[r2SCAN] Cu2ZnGeTeS3 (Cm): vibrational free energy (50 K) = 34 meV/atom, vibrational free energy (100 K) = 30 meV/atom, vibrational free energy (200 K) = 11 meV/atom, vibrational free energy (298 K) = -18 meV/atom, vibrational free energy (600 K) = -150 meV/atom, vibrational free energy (1000 K) = -384 meV/atom
[r2SCAN+U] MgCrBO4 (Pnma, #62): vibrational free energy (50 K) = 96 meV/atom, vibrational free energy (100 K) = 96 meV/atom, vibrational free energy (200 K) = 92 meV/atom, vibrational free energy (298 K) = 84 meV/atom, vibrational free energy (600 K) = 27 meV/atom, vibrational free energy (1000 K) = -100 meV/atom
[r2SCAN+rVV10] Y5AgSe8 (F-43m, #216): vibrational free energy (50 K) = 24 meV/atom, vibrational free energy (100 K) = 18 meV/atom, vibrational free energy (200 K) = -6 meV/atom, vibrational free energy (298 K) = -42 meV/atom, vibrational free energy (600 K) = -195 meV/atom, vibrational free energy (1000 K) = -458 meV/atom
[r2SCAN] LuBi2O4Br (P4/mmm): vibrational free energy (50 K) = 46 meV/atom, vibrational free energy (100 K) = 43 meV/atom, vibrational free energy (200 K) = 26 meV/atom, vibrational free energy (298 K) = 1 meV/atom, vibrational free energy (600 K) = -116 meV/atom, vibrational free energy (1000 K) = -330 meV/atom
[r2SCAN] Sr6ZrO8 (Fm-3m, #225): vibrational free energy (50 K) = 48 meV/atom, vibrational free energy (100 K) = 45 meV/atom, vibrational free energy (200 K) = 33 meV/atom, vibrational free energy (298 K) = 12 meV/atom, vibrational free energy (600 K) = -94 meV/atom, vibrational free energy (1000 K) = -292 meV/atom
[r2SCAN] Sm2O2(CN2) (P-3m1, #164): vibrational free energy (50 K) = 82 meV/atom, vibrational free energy (100 K) = 80 meV/atom, vibrational free energy (200 K) = 71 meV/atom, vibrational free energy (298 K) = 53 meV/atom, vibrational free energy (600 K) = -34 meV/atom, vibrational free energy (1000 K) = -203 meV/atom
[r2SCAN+U] spinel nickel germanate: vibrational free energy (50 K) = 72 meV/atom, vibrational free energy (100 K) = 71 meV/atom, vibrational free energy (200 K) = 64 meV/atom, vibrational free energy (298 K) = 51 meV/atom, vibrational free energy (600 K) = -26 meV/atom, vibrational free energy (1000 K) = -182 meV/atom
[r2SCAN+rVV10] SbTeSe (C2/m, #12): vibrational free energy (50 K) = 18 meV/atom, vibrational free energy (100 K) = 10 meV/atom, vibrational free energy (200 K) = -21 meV/atom, vibrational free energy (298 K) = -63 meV/atom, vibrational free energy (600 K) = -238 meV/atom, vibrational free energy (1000 K) = -529 meV/atom